Calculated properties

At the rVV10 level, TiSnPtS₆ in Cm, No. 8 shows a softest optical mode frequency at q = 0 (negative if unstable) of -61.10 cm-1.
According to PBEsol, La3P2 in R-3m has a softest optical mode frequency at q = 0 (negative if unstable) of 62.95 cm-1.
At the PET-MAD-S 1.6 (machine-learned potential) level, CsNaPo in P4/nmm, No. 129 shows a softest optical mode frequency at q = 0 (negative if unstable) of 39.22 cm-1.
At the PBEsol level, InB3N4 in P3m1 shows a softest optical mode frequency at q = 0 (negative if unstable) of 112.7 cm-1.
According to PET-OMat-S (machine-learned potential), Nb₃MoRu₂ in P4/mmm, No. 123 has a softest optical mode frequency at q = 0 (negative if unstable) of 86.04 cm-1.
According to PBEsol, LaSc₂NO₂ in P3̄m1, No. 164 has a softest optical mode frequency at q = 0 (negative if unstable) of 128.8 cm-1.
At the PET-MAD-S 1.6 (machine-learned potential) level, RhAu₃Cu₄ in C2/m, No. 12 shows a softest optical mode frequency at q = 0 (negative if unstable) of 67.68 cm-1.
At the MACE-MPA-0 (machine-learned potential) level, MgZn₄S₄Se in Imm2, No. 44 shows a softest optical mode frequency at q = 0 (negative if unstable) of 55.69 cm-1.
At the MACE-MPA-0 (machine-learned potential) level, YNi2Sb2 in P4/nmm shows a softest optical mode frequency at q = 0 (negative if unstable) of -57.13 cm-1.
At the PET-MAD-S 1.6 (machine-learned potential) level, Y₂ScRh₃ in P4/mmm, No. 123 shows a softest optical mode frequency at q = 0 (negative if unstable) of 72.37 cm-1.
At the PET-OMat-S (machine-learned potential) level, Cs₂LiFeCl₆ in Fm3̄m, No. 225 (remark: not the ground state) shows a softest optical mode frequency at q = 0 (negative if unstable) of -110.1 cm-1.
At the PBEsol level, ScHf₂Zr₃N₆ in C2/m, No. 12 shows a softest optical mode frequency at q = 0 (negative if unstable) of 119.4 cm-1.